DFT results

Ga$_{2}$TeS (R3m, rhombohedral) | PET-MAD-S 1.6+D3(BJ) (machine-learned potential) | C$_{44}$: 10.59 GPa | isotropic Poisson ratio (VRH): 0.251
CaAu$_{5}$Si$_{2}$ (Immm, orthorhombic), under uniaxial strain of +1% in the [010] direction | DFT (r2SCAN) | density of electronic states g(E) within roughly 0.2 eV on either side of the Fermi level: 0.295 states/eV per atom | energy relative to the unstrained structure: 0.904 meV per atom | applied uniaxial stress (σ > 0 for tension): 1.483 GPa